r2SCAN+rVV10 run on As10Ge24Se24Te42 glass (remark: a learned potential made the glass; its conductivities tend to be high) finished: Cahill-Pohl minimum thermal conductivity at 300 K = 0.25 W/(m K), Cahill-Pohl minimum thermal conductivity at high temperature = 0.25 W/(m K), longitudinal speed of sound = 2.21 km/s, transverse speed of sound = 1.20 km/s
r2SCAN+rVV10 run on amorphous Si oxynitride with 38% N (remark: a learned potential made the glass; the cells have voids) finished: Cahill-Pohl minimum thermal conductivity at 300 K = 1.4 W/(m K), Cahill-Pohl minimum thermal conductivity at high temperature = 1.8 W/(m K), longitudinal speed of sound = 8.13 km/s, transverse speed of sound = 4.68 km/s
r2SCAN+rVV10 run on B0.6C0.4 glass (1.830 g/cm3) (remark: a learned potential made the glass) finished: Cahill-Pohl minimum thermal conductivity at 300 K = 1.7 W/(m K), Cahill-Pohl minimum thermal conductivity at high temperature = 2.9 W/(m K), longitudinal speed of sound = 11.0 km/s, transverse speed of sound = 6.62 km/s
r2SCAN+rVV10 run on Ti0.65Zr0.27Si0.08O2 glass (remark: a learned potential made the glass) finished: Cahill-Pohl minimum thermal conductivity at 300 K = 1.2 W/(m K), Cahill-Pohl minimum thermal conductivity at high temperature = 1.4 W/(m K), longitudinal speed of sound = 6.07 km/s, transverse speed of sound = 3.29 km/s
r2SCAN+rVV10 run on Al0.3Si0.3Y0.26P0.14O1.79 glass (remark: a learned potential made the glass) finished: Cahill-Pohl minimum thermal conductivity at 300 K = 1.1 W/(m K), Cahill-Pohl minimum thermal conductivity at high temperature = 1.2 W/(m K), longitudinal speed of sound = 5.79 km/s, transverse speed of sound = 3.19 km/s
r2SCAN+rVV10 run on amorphous As44Si20Se36 (remark: a learned potential made the glass; its conductivities tend to be high) finished: Cahill-Pohl minimum thermal conductivity at 300 K = 0.30 W/(m K), Cahill-Pohl minimum thermal conductivity at high temperature = 0.31 W/(m K), longitudinal speed of sound = 2.47 km/s, transverse speed of sound = 1.34 km/s
r2SCAN+rVV10 run on Ge49Se51 glass (remark: a learned potential made the glass; its conductivities tend to be high) finished: Cahill-Pohl minimum thermal conductivity at 300 K = 0.36 W/(m K), Cahill-Pohl minimum thermal conductivity at high temperature = 0.37 W/(m K), longitudinal speed of sound = 2.79 km/s, transverse speed of sound = 1.56 km/s
r2SCAN+rVV10 run on amorphous Ge50Si20S30 (remark: a learned potential made the glass; its conductivities tend to be high) finished: Cahill-Pohl minimum thermal conductivity at 300 K = 0.63 W/(m K), Cahill-Pohl minimum thermal conductivity at high temperature = 0.67 W/(m K), longitudinal speed of sound = 4.50 km/s, transverse speed of sound = 2.62 km/s
r2SCAN+rVV10 run on B0.37N0.32H0.31 glass (2.405 g/cm3) (remark: a learned potential made the glass; the glass is under strong stress) finished: Cahill-Pohl minimum thermal conductivity at 300 K = 2.0 W/(m K), Cahill-Pohl minimum thermal conductivity at high temperature = 4.3 W/(m K), longitudinal speed of sound = 11.9 km/s, transverse speed of sound = 6.85 km/s
r2SCAN+rVV10 run on amorphous In82W18 oxide (remark: a learned potential made the glass) finished: Cahill-Pohl minimum thermal conductivity at 300 K = 0.81 W/(m K), Cahill-Pohl minimum thermal conductivity at high temperature = 0.88 W/(m K), longitudinal speed of sound = 4.39 km/s, transverse speed of sound = 2.23 km/s
r2SCAN+rVV10 run on Ge28S33Se39 glass (remark: a learned potential made the glass; its conductivities tend to be high) finished: Cahill-Pohl minimum thermal conductivity at 300 K = 0.26 W/(m K), Cahill-Pohl minimum thermal conductivity at high temperature = 0.27 W/(m K), longitudinal speed of sound = 2.21 km/s, transverse speed of sound = 1.21 km/s
r2SCAN+rVV10 run on Zr0.67Lu0.33OxNy glass (N/(N+O) = 0.5) (remark: a learned potential made the glass) finished: Cahill-Pohl minimum thermal conductivity at 300 K = 0.90 W/(m K), Cahill-Pohl minimum thermal conductivity at high temperature = 1.0 W/(m K), longitudinal speed of sound = 5.16 km/s, transverse speed of sound = 2.68 km/s